First-principles data

In$_{2}$CN$_{2}$O$_{2}$ in P6$_{3}$/mmc, hexagonal by r2SCAN => electron effective mass m* 0.41 m₀
Pb3CdSeTe3 in Cm by PET-OMat-S (machine-learned potential) => E$_{f}$ -0.42 eV per atom
Ta6Mo in I4/mmm by PBEsol => electronic density of states near the Fermi level (within about 0.2 eV) 1.161 states/eV per atom
MgNi$_{2}$Al in P4/mmm, tetragonal by vdW-DF-cx => computed electronic band gap 0.00 eV